DFT results

We ran HSE06 on rhombohedral Al$_4$BAs$_3$Bi$_2$ [R3m, #160] and found that its calculated band gap is 0.0 eV. We ran HISS on w-boron nitride [P6$_3$mc, #186] (shear strain of +1.12% between the [1-100] and [11-20] directions) and found that its lowest optical phonon at the zone centre (negative if imaginary) is 500.7 cm⁻¹. When Heusler MnNi2Sb [Fm-3m] is calculated with r²SCAN, the energy of formation is -0.2 eV/atom. We ran LDA on ilmenite-type zinc metatitanate (under uniaxial strain of +0.75% in the [0001] direction) and found that its energy relative to the unstrained cell is 0.307 meV/atom and its uniaxial stress, positive in tension is 1.641 GPa.